Simulation summary

## isolated slab with 6 metal-atom layers built from bulk antipolar Pbca HfO2 in the (100) orientation, uncapped and unpassivated, modeled in a 2×1 cell, hkl referred to a 10.0 × 5.2 × 5.0 Å unit cell
r2SCAN+rVV10 results
remark: not checked against measurements
spacing between cation layers 1 and 2 (counted from the surface, mean of both faces): 2.429 Å
spacing between cation layers 2 and 3 (counted from the surface, mean of both faces): 2.673 Å
spacing between cation layers 3 and 4 (counted from the surface, mean of both faces): 2.311 Å

## isolated slab with 8 metal-atom layers built from bulk antipolar Pbca Hf0.5Zr0.5O2 in the (201) orientation, indexed with a = 10.0 Å, b = 5.2 Å, c = 5.1 Å, alternating Hf/Zr layers, no adsorbates
r2SCAN+rVV10 results
remark: not checked against measurements
spacing between cation layers 1 and 2 (counted from the surface, mean of both faces): 1.696 Å
spacing between cation layers 2 and 3 (counted from the surface, mean of both faces): 1.763 Å
spacing between cation layers 3 and 4 (counted from the surface, mean of both faces): 1.796 Å
spacing between cation layers 4 and 5 (counted from the surface, mean of both faces): 1.752 Å

## unsupported 5-cation-layer ZrO2 (101) slab cleaved from the tetragonal P42/nmc phase, indices based on a 3.6 × 3.6 × 5.2 Å unit cell, bare surfaces
r2SCAN+rVV10 results
remark: not checked against measurements
spacing between cation layers 1 and 2 (counted from the surface, mean of both faces): 2.905 Å
spacing between cation layers 2 and 3 (counted from the surface, mean of both faces): 2.947 Å